tetragonal Ag2MgSiS4 (space group I-42m) / perturbation theory (r2SCAN) / electronic relative permittivity ε_el provided to AMSET 5.3
orthorhombic HfSe5 (space group Cmcm) / r2SCAN+D4 / ΔH_f -0.75 eV per atom